Simulation summary

a-InGaZnO₄ (low density, 5.53 g/cc), O atom (bonded to 1 In, 1 Ga and 1 Zn; 3.28 Å from the defect) at an O vacancy holding two H (charge +2; as one H on metal and a hydroxyl; the missing O was bonded to 3 In and 1 Ga; nearest metals Ga at 1.9 Å, In at 2.3 Å, In at 2.4 Å, In at 2.6 Å and In at 3.5 Å); DFT (r2SCAN) (remark: such values missed their lab check; a learned potential made the glass; includes a lasting rearrangement of the glass); electric quadrupole coupling constant C_Q of the O-17 nucleus: 4.04 MHz; electric-field-gradient (EFG) asymmetry η: 0.60